DFT results

Task: estimate the r2SCAN result for an Ir_Ti center (12-fold site) in Ti5Se4 (space group I4/m, No. 87) (1 in 15).
Answer: substitution energy 0.76 eV

Task: estimate the r2SCAN result for a Nb_Ti center (site 1 of 2) in SnTi3 (space group I4/mmm, No. 139) (1 in 27).
Answer: substitution energy 0.49 eV

Task: estimate the TM result for a neutral Va_Sn center in SnSi6 (space group C2/m, No. 12) (42-atom cell, Sn-rich) (remark: doubtful: it includes the strain energy of another functional's geometry).
Answer: E_f 1.94 eV

Task: estimate the HISS result for Sc2Zr2Se3S3 (space group Pm).
Answer: calculated band gap 0.00 eV

Task: estimate the TM result for Pt3Cr (space group P63/mmc, No. 194).
Answer: E_f -0.16 eV atom⁻¹

Q: What does r2SCAN give for an Ag_Mg center in CuYMgP2 (space group P3m1, No. 156) (1 in 9) (remark: doubtful)?
A: The substitution energy is 1.58 eV.

Q: What does PBEsol give for a (10-11) slab of Ag2CaLi2As2 (space group R-3m, No. 166) (11.2 Å film)?
A: The ionization potential (IP) is 3.53 eV.

Q: What does r2SCAN+SOC give for the (11-20) surface of BaAuGe (space group P-6m2) (8.9 Å film)?
A: The work function φ is 3.14 eV.

Q: What does GAM give for the (110) surface of Fr2NaAsBr6 (space group Fm-3m) (11.7 Å film)?
A: The ionization potential (IP) is 5.89 eV.

Q: What does r2SCAN give for a substitutional vanadium impurity at the In site in In2CdO4 (space group I41/amd, No. 141) (1 in 8)?
A: The a-axis length is 6.471 Å, the c-axis lattice parameter is 9.122 Å, the average distance from the dopant site to its 6 nearest neighbors is 2.046 Å and the volume change per atom is -1.925 %.

Q: What does SOGGA give for a (100) slab of TiMgLi2O4 (space group I-4m2, No. 119) (10.1 Å film)?
A: The ionization potential (IP) is 5.53 eV.

Q: What does PBEsol+SOC give for a (0001) slab of CoFe6 (space group R-3m, No. 166) (5.7 Å film)?
A: The work function φ is 4.15 eV.

Q: What does HSE06@PBE give for the (11-20) surface of KO3Br (space group R3m) (8.9 Å film)?
A: The calculated band gap is 5.67 eV.

Task: estimate the LDA result for a Cu_Sn center in alpha-PbO2-type SnO2 (1 in 16) (remark: doubtful: it includes the strain energy of another functional's geometry).
Answer: substitution energy 6.44 eV

Task: estimate the HSE06+D3(BJ) result for a neutral S_In center (site 8 of 8) in In8Te3Se3S2 (space group Pm, No. 6) (32-atom cell) (remark: doubtful).
Answer: calculated largest spacing between adjacent energy levels near the Fermi level 0.484 eV

Task: estimate the MS0 result for a (100) slab of Rh2LaB2N (space group I4/mmm, No. 139) (3.9 Å film) (remark: doubtful: it includes the strain energy of another functional's geometry).
Answer: γ_surf 1.95 J/m^2